First-principles data

We ran DFT (r2SCAN) on Y6Al2BC in Fm-3m and found that its shear modulus is 51 GPa and its Young's modulus is 123 GPa.